At the DFT-r2SCAN level, CoGe$_2$ (space group Cmce, No. 64) ((100)-plane biaxial strain: +3%, cell clamped out of plane) shows a density of states within about 0.4 eV of the Fermi level of 0.459 states/eV per atom, an energy relative to the unstrained cell of 25.25 meV/atom and a mean in-plane stress, positive in tension of 8.773 GPa. At the DFT-r2SCAN level, Ga$_3$N$_2$Sb (space group Cm, No. 8) shows a density of states within about 0.4 eV of the Fermi level of 0.168 states/eV per atom.